First-principles data

crystal  space group  functional  remark  alloy formation enthalpy from the Pm parent compounds CsK3Au2Bi2 and CsRb3Au2Bi2 [meV per atom]
ordered Cs0.5RbK0.5AuBi  Pm, No. 6  r²SCAN+D3(BJ)-ATM  doubtful: it includes the strain energy of another functional's geometry  -1.042